Calculated properties

r²SCAN+D3(BJ) predicts that Hf2Ti2SnS10 [C2/m, #12] has a shortest distance from Ti to its first shell of neighbours of 2.393 Å and a longest distance from Ti to its first shell of neighbours of 2.517 Å.